First-principles data

PBEsol gives ErCoSi2 (#63) a density of states within about 0.2 eV of the Fermi level of 1.926 states/eV per atom, a spin polarisation near the Fermi level of -72.67 % and a largest spin moment on one atom of 2.567 μB. HSE06 gives a PtAu2(11-20) slab (#164) (5.7 Å thick layer) a density of states within about 0.2 eV of the Fermi level of 0.277 states/eV per atom. r2SCAN predicts that a Ta5Ru6Pt(001) slab (#71) (12.7 Å thick layer) has a density of states within about 0.2 eV of the Fermi level of 0.618 states/eV per atom. PBEsol gives a Cr4Ga(100) slab (#87) (9.5 Å thick layer) (remark: doubtful) a density of states within about 0.2 eV of the Fermi level of 0.633 states/eV per atom, a spin polarisation near the Fermi level of -17.78 % and a largest spin moment on one atom of 1.767 μB. WC predicts that a Rh4Co5(110) slab (#139) (10.8 Å thick layer) has a density of states within about 0.2 eV of the Fermi level of 1.514 states/eV per atom, a spin polarisation near the Fermi level of -29.60 % and a largest spin moment on one atom of 1.898 μB. PBEsol gives a LuCuAs2(100) slab (#129) (5.7 Å thick layer) a density of states within about 0.2 eV of the Fermi level of 0.504 states/eV per atom. r2SCAN predicts that a Fe3Ni(0001) slab (#166) (5.7 Å thick layer) has a density of states within about 0.2 eV of the Fermi level of 0.741 states/eV per atom, a spin polarisation near the Fermi level of -58.55 % and a largest spin moment on one atom of 3.175 μB. LDA gives a (001) slab of Pt5Ni4 (~8 Å thick ({210} of the parent cubic lattice), outermost Ni replaced by Au) a density of states within about 0.2 eV of the Fermi level of 1.494 states/eV per atom, a spin polarisation near the Fermi level of -26.06 % and a largest spin moment on one atom of 0.600 μB.